Calculated properties

[HSE06 on r²SCAN+rVV10 geometries] P21/c Hf0.5Zr0.5O2, clamped to the polar phase's (001) plane at -1% biaxial strain, in its own lowest orientation, one quasi-random Hf16Zr16O64 cell (remark: not checked against measurements): calculated electronic band gap = 5.49 eV
[DFT (PBEsol)] cation-deficient wurtzite ZnO with 4.17% of cation sites vacant to compensate Ti on 4.17% of cation sites, stress-free, one quasi-random Zn44Ti2O48 cell (remark: the same calculation in HSE06 missed its lab check): calculated electronic band gap (counting any defect levels) = 0.75 eV
[HSE06 on r²SCAN+rVV10 geometries] Gd-substituted wurtzite AlN (16.7% cation-site substitution), (0001) film at +3% biaxial strain, one quasi-random Al40Gd8N48 cell (remark: this method missed its lab check; 4f levels left out): calculated electronic band gap (counting any defect levels) = 4.19 eV
[DFT (r2SCAN)] polar orthorhombic (Pca21) HfO2 with Al on 6.25% of the cation sites and compensating vacancies on 1.56% of the O sites, (111) film at +1% biaxial strain, one quasi-random Hf30Al2O63 cell (remark: not checked against measurements): calculated electronic band gap (counting any defect levels) = 4.24 eV
[HSE06 on r²SCAN+rVV10 geometries] monoclinic (P21/c) ZrO2, clamped to the polar phase's (101) plane at +2% biaxial strain, in its own lowest orientation (remark: not checked against measurements): calculated electronic band gap = 5.61 eV
[HSE06 on r²SCAN+rVV10 geometries] HfO2:Ba (Pca2₁, 3.12% cation-site substitution, 1.56% of O sites vacant for charge balance), (001) film at +1% biaxial strain, one quasi-random Hf31BaO63 cell, lowest unconstrained path found for polarization reversal in 32 formula units: calculated electronic band gap (at the transition state) = 5.62 eV
[HSE06 on r²SCAN+rVV10 geometries] BaSnO3 perovskite, (111) film at 0% biaxial strain, space group Pm-3m (remark: not checked against measurements): calculated electronic band gap = 2.63 eV
[PBEsol with spin-orbit coupling] monolayer SnSe in the SnS structure, at +4% strain along the zigzag axis with the other axis held, relaxed from a polar start (remark: not checked against measurements; the polar form is unstable; another form is lower than the polar one): calculated electronic band gap = 0.51 eV
[HSE06 on r²SCAN+rVV10 geometries] wurtzite AlN carrying Ca on the cation sublattice at 4.17% site occupancy and O on the anion sublattice at 4.17% site occupancy, stress-free, one quasi-random Al46Ca2N46O2 cell, uniform polarization reversal through the layered hexagonal structure: calculated electronic band gap (at the transition state) = 4.39 eV
[HSE06 on r²SCAN+rVV10 geometries] Te-doped tetragonal HfO2 (P42/nmc) with 3.12% of the cation sites substituted, stress-free, one quasi-random Hf31TeO64 cell (remark: not checked against measurements): calculated electronic band gap (counting any defect levels) = 5.24 eV
[HSE06 on r²SCAN+rVV10 geometries] HfO2:In (Pca2₁, 18.8% cation-site substitution, 4.69% of O sites vacant for charge balance), stress-free, one quasi-random Hf26In6O61 cell, uniform polarization reversal with oxygen crossing the cation planes, through Pbcm: calculated electronic band gap (at the transition state) = 3.99 eV
[DFT (r2SCAN)] Ce-doped HfO2 in the polar Pca2₁ phase, 12.5% of cation sites, with the dopants aggregated on neighbouring sites, stress-free, Hf28Ce4O64 cell (remark: not checked against measurements): calculated electronic band gap (counting any defect levels) = 2.29 eV